DFT results

crystal	case	theory	remark	¹¹⁵In NMR quadrupolar coupling parameter C_Q [MHz]
reduced-density amorphous InGaZnO4 (ρ = 5.53 g cm⁻³)	In atom (bonded to 6 O at 2.08 to 2.50 Å), defect-free, quenched sample 6	HSE06 on r2SCAN geometries	such values missed their lab check, which had only other elements; a learned potential made the glass	140